Computed values

Within DFT (r2SCAN), a neutral palladium vacancy (V_Pd) (site 5 of 5) in BiPd12Y3 in P4/mmm (32-atom cell) is found to have a density of states within about 0.4 eV of the Fermi energy of 0.371 states/eV per atom. Cu15Ni4Rh in P4/mmm was studied in rev-vdW-DF2, where its density of states within about 0.4 eV of the Fermi energy equals 0.734 states/eV per atom. A neutral Cr-on-V antisite (next to 4 Cr, 1 Mn and 9 V) in V4CrMn in P4/mmm (24-atom cell) was studied in DFT (LDA), where its density of states within about 0.4 eV of the Fermi energy equals 0.844 states/eV per atom. Rhenium replacing platinum (Re_Pt) in alpha-Pt2Si (1 in 16) was studied in DFT (LDA), where its density of states within about 0.4 eV of the Fermi energy equals 0.275 states/eV per atom.